Simulation summary

Formula & System & Method & Remark & Lowest empty level of the top half of the slab, measured from vacuum [eV] \\
\hline
rearranged model of free-OH-bearing amorphous SiO2 with HF adsorbed at an areal density of 4.1 nm⁻² & 1.45 nm² surface cell & HSE06//r²SCAN+rVV10 & a rebuilt layer, which a real surface needn't reach; one patch of a glass that a learned potential made & -1.47 \\
(2×1)-reconstructed Si0.5Ge0.5(100) surface with every dimer atom capped by a single H, after adsorbing 19.6 × 10¹⁴ O atoms/cm² & 1.23 nm² surface cell & r²SCAN+rVV10 & a rebuilt layer, which a real surface needn't reach; one random arrangement of the alloy; this method missed its lab check on level shifts & -4.12 \\